First-principles data

HfSeS (No. 164), -4.5% biaxial strain parallel to (0001) by PET-OMat-S+D3(BJ) (machine-learned potential) => energy relative to the unstrained cell 45.41 meV/atom, mean in-plane stress, positive in tension -7.533 GPa
WMoTe₄ (No. 187), -0.8% biaxial strain parallel to (0001) by LDA => energy relative to the unstrained cell 1.833 meV/atom, mean in-plane stress, positive in tension -1.400 GPa
HfZr₂TiN₄ (No. 10), +2.4% biaxial strain parallel to (001) by PET-OMAD-S (machine-learned potential) => energy relative to the unstrained cell 14.38 meV/atom, mean in-plane stress, positive in tension 8.653 GPa
TiTaNbMo₃ (No. 35), shear strain of +0.75% between the [001] and [010] directions by PET-OMat-S (machine-learned potential) => energy relative to the unstrained cell 0.190 meV/atom, shear stress 0.494 GPa
Sr2RuSnO6 (I4/m), +1% biaxial strain in the (100) plane, other dimensions held by MACE-MPA-0 (machine-learned potential) (remark: not the ground state) => energy relative to the unstrained cell 2.670 meV/atom, mean in-plane stress, positive in tension 3.147 GPa
CdHgSTe (No. 156), -1% biaxial strain parallel to (0001) by PBEsol => energy relative to the unstrained cell 1.531 meV/atom, mean in-plane stress, positive in tension -0.778 GPa
SnSi₃CGe₃ (No. 8), -2.25% biaxial (001) strain at constant perpendicular cell length by PBE (remark: doubtful) => energy relative to the unstrained cell 12.80 meV/atom
Hf₃TiSe₈ (No. 12), shear strain of +4.5% between the [100] and [010] directions by r2SCAN+D3(BJ) => energy relative to the unstrained cell 1.946 meV/atom, shear stress 0.562 GPa